Calculated properties

crystal & symmetry & system & method & remark & phonon contribution to the basal-plane electrical resistivity at 300 K [μΩ·cm] & phonon-induced electrical resistivity in the c direction at 300 K [μΩ·cm] & electron-phonon interaction constant lambda & electron mean free path at 300 K [nm] \\
\hline
HfTiBS & #186 & - & DFT-r2SCAN & - & 18.84 & 120.0 & 0.350 & 5.720 \\
Ta$_{3}$ZrN$_{4}$ & #187 & lattice parameters set to Ta$_{3}$NbN$_{4}$ values & DFT-r2SCAN & - & 18.46 & 107.2 & 0.308 & 14.32 \\
ZrNi$_{6}$P$_{4}$ & #187 & - & DFT-r2SCAN & - & 93.72 & 54.96 & 0.475 & 2.641 \\
ScRuCoP2 & I-4m2 & - & DFT-r2SCAN & - & 29.32 & 13.14 & 0.362 & 7.427 \\
Ta$_{2}$Nb$_{3}$VC$_{3}$ & #156 & - & DFT-r2SCAN & - & 26.73 & 28.07 & 0.219 & 11.93 \\
RhIrCu$_{6}$ & #123 & - & DFT-r2SCAN & - & 11.90 & 12.34 & 0.243 & 8.344 \\
Zr$_{2}$AlO & #194 & - & DFT-r2SCAN & - & 60.89 & 91.25 & 0.590 & 2.881 \\
SrNi$_{2}$Ga$_{3}$ & #191 & - & DFT-r2SCAN & - & 41.79 & 24.05 & 0.859 & 3.733 \\
Y$_{3}$LiCu$_{2}$ & #123 & - & DFT-r2SCAN & - & 28.96 & 44.17 & 0.440 & 4.667 \\
MgCuInSn & #156 & - & DFT-r2SCAN & - & 14.02 & 15.85 & 0.384 & 12.59 \\
MoPt$_{4}$ & #87 & - & DFT-r2SCAN & - & 27.43 & 27.69 & 0.357 & 4.922 \\
BaZn2Si & R-3m & on the lattice of BaCu2Si & DFT-PBEsol & - & 31.30 & 39.93 & 0.723 & 4.343 \\
SnGe$_{2}$C & #160 & -2% isotropic strain within the (0001) plane & DFT-PBEsol & doubtful & 67.66 & 114.9 & 0.176 & 11.95 \\
MoN (molybdenum mononitride) & #194 & 1.5 GPa & DFT-PBEsol & - & 10.96 & 42.47 & 0.628 & 5.515 \\
AlRuAs & #129 & - & DFT-r2SCAN & - & 68.43 & 27.79 & 0.333 & 7.678 \\
BaAuZn2 & R-3m & - & DFT-r2SCAN & doubtful & 69.12 & 314.3 & 1.964 & 1.560 \\